First-principles data

Ti3Ta3Al2C4 in P3m1, -0.5% biaxial strain in the (10-10) plane; GGA-PBE; average volume per atom 13 Å^3/atom
In2Ga2AlP5 in Cm, -2% biaxial strain in the (010) plane; PET-OMat-S (machine-learned potential); average volume per atom 22 Å^3/atom